## amorphous 3:2:1 indium-gallium-zinc oxide, In atom (neighbours O at 2.14, 2.15, 2.16, 2.20, 2.45 and 2.51 Å; nearest metal In at 3.17 Å; 2.19 Å from the defect) at an O vacancy (charge +2; the missing O was bonded to 2 In, 1 Ga and 1 Zn; nearest metals Ga at 2.0 Å, In at 2.1 Å, Zn at 2.2 Å, In at 2.2 Å and In at 3.4 Å)
LAK ΔSCF on r2SCAN geometries results
remark: not checked against measurements; a learned potential made the glass; without the cell's charged background, about 0.2 eV higher per unit of positive charge
In 3d core-level shift (CLS) from the mean In binding energy in the pristine film: 0.39 eV

## a single Zn adatom at a close-packed step of Rh(100)
transition-state theory on PBEsol results
remark: the same calculation in r2SCAN+rVV10 missed its lab check on barriers; the prefactor is assumed, and may be tenfold off
step-down rate per path via exchange with a step-edge atom at 25 °C: 4.7e-13 s⁻¹
step-down rate per path via exchange with a step-edge atom at 100 °C: 4.9e-08 s⁻¹
step-down rate per path via exchange with a step-edge atom at 250 °C: 0.025 s⁻¹
step-down rate per path via exchange with a step-edge atom at 400 °C: 37 s⁻¹

## ZrSiO4 in I41/amd, vacancy of Zr next to interstitial H, charge -1, atom: O with 1 O at 1.49 Å, 1 Si at 1.71 Å and 1 Zr at 2.39 Å, 2.3 Å from the defect
r²SCAN results
ground-state Bader charge of O: -0.85 e
change in O Bader charge relative to the perfect crystal: 0.63 e

## gas-phase protolysis MoH2(EtCp)2 + HCl → MoH2(EtCp)Cl + EtCpH, EtCpH: 1-ethylcyclopentadiene
ωB97M-V//ωB97X-D3(BJ) results
remark: this method missed its lab check on transition metals' reaction enthalpies
ΔH_rxn at 298 K: 128.8 kJ/mol
Gibbs free energy of reaction at 100 °C and 1 bar: 104.4 kJ/mol
Gibbs free energy of reaction at 200 °C and 1 bar: 97.8 kJ/mol
Gibbs free energy of reaction at 300 °C and 1 bar: 91.3 kJ/mol
Gibbs free energy of reaction at 400 °C and 1 bar: 85.0 kJ/mol

## Al(CH3) adlayer on the Al/Cu-terminated (101) surface of θ-CuAl2, 1.41 nm² of surface per periodic cell
rev-vdW-DF2 results
remark: not checked against measurements; lies above a mixture of thinner and denser layers in rev-vdW-DF2
mean reaction energy per adsorbate for forming the adlayer from Al(s), CH4(g) and H2(g), at 2.8 nm⁻²: 0.16 eV

## amorphous In-Ga-Zn oxide (In:Ga:Zn = 1:2:1), O atom (of those within 4 Å) whose 1s level changes most at an O vacancy (charge 0)
r2SCAN ΔSCF results
remark: not checked against measurements; a learned potential made the glass; some sites include a lasting rearrangement of the glass
mean O 1s binding-energy shift of the 4 sites coordinated by 1 In and 2 Ga, referenced to the mean for O in the defect-free film: 0.16 eV
mean O 1s core-level binding-energy shift over the 9 sites bonded to 1 In, 1 Ga and 1 Zn (relative to the O mean in the defect-free film): -0.31 eV
mean O 1s core-level binding-energy shift over the 3 sites bonded to 1 In, 1 Ga and 2 Zn (relative to the O mean in the defect-free film): -0.14 eV

## wurtzite AlN in P63mc, Be on Al's site next to a vacancy of N, charge 0, Cs symmetry, atom: the defect's Be, with 3 N as neighbours
PBEsol at r2SCAN's lattice results
Einstein frequency along the stiffest axis (all other atoms fixed): 672 cm-1

## HfAu3 in Pmmn, a < b setting
LAK results
remark: not checked against measurements
total Fermi surface area, summed over both spins: 21.8 Å⁻²
average carrier speed at the Fermi level: 6.68 ×10⁵ m/s
density of states at the Fermi level: 0.388 states/(eV atom)

## CNH2* dissociation to CNH* + H* on the RuAl(110) surface exposing both Al and Ru
harmonic transition-state theory on rev-vdW-DF2 results
remark: this method missed its lab check on barriers
log10 of the forward rate coefficient in s⁻¹ at 200 °C: 0.8
log10 of the forward rate coefficient in s⁻¹ at 300 °C: 3.0
log10 of the forward rate coefficient in s⁻¹ at 400 °C: 4.5
log10 of the reverse reaction rate per site in s⁻¹ at unit coverages and 300 °C: 1.7

## OH-terminated anatase TiO2(001) (4.7 terminal OH nm⁻²), surface O atom (bonded to Ti, and to Ti of the adsorbate; 0.1 Å above the adsorbate-free surface's top heavy atom) beside the adsorbed product of the step O-TiF3* + H2O → O-TiF2(OH)* + HF (earlier: TiF4 binds at O-H and loses F as HF), surface coverage 0.78 nm⁻²
r2SCAN on r2SCAN+rVV10 geometries results
remark: the real surface's full reconstruction is left out; the product may have lower forms
Bader charge on O in the ground state: -1.06 e
O Bader charge (core-hole state, incl. hole charge): -0.68 e

## Si2H6* + Cl* → SiH3SiH2* + HCl* reaction on the (131) facet of C54-phase TiSi2 (Si/Ti-terminated, a < b < c)
r2SCAN+rVV10//rev-vdW-DF2 results
remark: the same calculation in rev-vdW-DF2 missed its lab check; only an estimate, as no saddle converged; a reactant or product has no intact minimum
energy barrier measured from the isolated adsorbed reactants: 2.33 eV

## amorphous Ga2O3, O atom (bonded to 3 Ga; 3.89 Å from the defect) at interstitial H (charge -1; as a hydroxyl; nearest metals Ga at 2.4 Å, Ga at 2.4 Å, Ga at 2.6 Å, Ga at 2.6 Å and Ga at 2.6 Å)
HSE06 on r2SCAN geometries results
remark: such values missed their lab check; a learned potential made the glass; metals trap two of the electrons; includes a lasting rearrangement of the glass
C_Q(¹⁷O): 5.23 MHz

## the aqueous reaction S(O)2(OH)(OOH) + SiH2(OH)(GeH3) → H2SO4 + SiH2(OH)(OGeH3), undissociated molecules at 1 mol/L in pure water, no explicit solvent
LC-ωPBE-D3(BJ)/SMD//B3LYP-D4 results
remark: checked against only a few measurements
Gibbs free energy of reaction at 25 °C: -479.9 kJ/mol

## bare GaAs(110), reaction WF6 → WF5* + F* (dissociative adsorption), 1.35 nm² cell
transition-state theory on HSE06-D3(BJ)//r2SCAN+rVV10 results
remark: r2SCAN+rVV10 missed its lab check on barriers
log10(rate/s⁻¹) per free site from the gas at 1 Torr, 100 °C: 0.9
log10(rate/s⁻¹) per free site from the gas at 1 Torr, 200 °C: 0.9
log10(rate/s⁻¹) per free site from the gas at 1 Torr, 300 °C: 0.9
log10(rate/s⁻¹) per free site from the gas at 1 Torr, 400 °C: 1.0
log10 of the rate constant in s⁻¹ from the adsorbed state at 100 °C: 5.6
log10 of the rate constant in s⁻¹ from the adsorbed state at 200 °C: 7.1

## one Li adatom on freestanding intact graphene with the in-plane lattice expanded by 2% biaxially, at its landing site
r2SCAN+rVV10 results
QTAIM charge of Li: 0.92 e
nearest-neighbor Li–C distance: 2.25 Å

## fluorinated rutile SnO2(110), with 9.3 F per nm², ligand transfer F* + Si(CH3)4 → CH3* + SiF(CH3)3, which hands CH3 to a top Sn atom (originally bonded to 5 O and 1 F), 1.29 nm² cell
rev-vdW-DF2//r2SCAN+rVV10 results
remark: not checked against measurements; sensitive to the slab's thickness; the product has a lower form
energy of the separated products relative to the separated reactants: 0.50 eV
energy of the desorbed gaseous product relative to its adsorbed state: 1.21 eV

## amorphous InGaZnO4 bearing 6.9 OH groups per square nanometer, N atom (in C7H11NZr; bonded to 2 C and Zr, and to Ga of the surface) of the adsorbed product of the step O-H* + O-Zr(C5H5)(NMe2)2* → (O)2Zr(C5H5)(NMe2)* + HNMe2 (earlier: ZrCp(NMe2)3 binds at O-H and loses NMe2 as HNMe2), surface coverage 0.86 nm⁻²
r2SCAN on r2SCAN+rVV10 geometries results
remark: one small patch, and a learned potential made the glass; the surface is metastable, as it has a lower form; the product may have lower forms
Bader charge on N in the ground state: -1.28 e
N Bader charge (core-hole state, incl. hole charge): -1.19 e
ΔN_Bader of the adsorbate (core-hole state minus ground state, overestimates charge transfer): 0.31

## interstitial H near the interface of HfO2 on Si(001), 7.9 Å into the Si from interface 2, the lower (001) face of Si against HfO2, bonded to 2 Si at charge +1, bonded to 1 Si at charge -1, Fermi level at the VBM of Si, against H2 molecules
r²SCAN results
remark: one site in one model; not checked against measurements
E_f (q = 0): 1.60 eV

## aqueous conversion of [Zr(C9H6NO)(OH)(H2O)4]²⁺ (distorted pentagonal bipyramidal, singlet, ligand bound by 1 phenolic O and 1 ring N) to [Zr(C9H7NO)(OH)2(H2O)3]²⁺ (octahedral, singlet, ligand bound by 1 phenolic O, protonated at ring N), balanced by liquid water; ligand, in any protonation state: 8-hydroxyquinolinate
r2SCAN-D4/SMD//B3LYP-D4 with no outer waters results
remark: not checked against measurements
standard Gibbs energy change at 25 °C: -5.4 kJ/mol

## rhombohedral Bi2Te3 in R-3m, point defect Se_Te, site 3a, first coordination shell 6 × Bi, average site–Bi distance 3.27 Å
DD-RSH-CAM results
remark: this method missed its lab check
only stable charge state q: 0.00 e

## amorphous 2:1:3 indium-gallium-zinc oxide, O atom (bonded to 4 Zn; 2.93 Å from the defect) at an O vacancy holding one H (charge +1; as H on metal; the missing O was bonded to 2 In and 2 Zn; nearest metals Zn at 1.8 Å, In at 2.0 Å, In at 2.5 Å, Zn at 2.7 Å and In at 3.5 Å)
r²SCAN results
remark: such values missed their lab check; a learned potential made the glass
C_Q(¹⁷O): 1.16 MHz
electric-field-gradient (EFG) asymmetry η: 0.47

## α-quartz SiO2(0001) with 9.7 geminal silanols per nm² and an OH-for-Cl exchange density of 6.3 nm⁻², one impact of a neutral 25 eV Ar atom, incident along the surface normal, on a trajectory passing 1.52 Å from the Cl atom 0.7 Å above the top and 1.33 Å from the O atom 2.2 Å below the top, substrate at 0 K, at the moment of maximum force on the projectile
PBEsol on r2SCAN geometries results
remark: not checked against measurements; one trajectory, not a mean
P.E. w.r.t. the resting slab and a non-interacting projectile: 9.53 eV

## wurtzite CaO:Zn with 2 Zn on the Ca sublattice, 16 formula units per cell, one SQS, cell shape and volume relaxed to zero stress, space group Pm
r2SCAN+rVV10 results
remark: not checked against measurements; the wurtzite cell's phonons weren't tested
mean distance between calcium and its coordinating neighbours: 2.304 Å
effective CN of Ca atoms: 4.9
mean distance between zinc and its coordinating neighbours: 2.071 Å
effective CN of Zn atoms: 3.9

## Y/Ru(0001) (single adatom)
RPBE results
remark: the same calculation in r2SCAN+rVV10 missed its lab check on barriers
lowest hopping diffusion barrier: 0.179 eV